Cu₃SiTe₄ in I4̄2m, No. 121 by r2SCAN+rVV10 => magnetization M 0.00 μB/atom
luzonite-type In₃GaAs₄ in P4̄3m, No. 215 by r2SCANh => magnetization M 0.00 μB/atom
RhSbSe in P2₁3, No. 198 by r²SCAN => magnetization M 0.00 μB/atom
CoTiO3 in R3c by r²SCAN => magnetization M 0.00 μB/atom
BaSn(AsO₄)₂ in C2/m, No. 12 by HSE06 => magnetization M 0.00 μB/atom
double perovskite lanthanum magnesium titanate by HSE06 => magnetization M 0.00 μB/atom
Mn₅Ni₈Sn₃ in R3̄m, No. 166 by r2SCAN+rVV10 => magnetization M 1.43 μB/atom
Mn2Fe3Al4 in C2/m by r²SCAN (remark: the magnetic order is undecided) => magnetization M 1.02 μB/atom
Cu2As in P4/nmm by r²SCAN => magnetization M 0.00 μB/atom
ErNbN₂ in Pnma, No. 62 by r²SCAN (remark: 4f moments left out) => magnetization M 0.00 μB/atom
BaCr₂As₂ in I4/mmm, No. 139 by r²SCAN => magnetization M 0.00 μB/atom
YBi₁₇In₆O₃₆ in P1, No. 1 by r2SCANh => magnetization M 0.00 μB/atom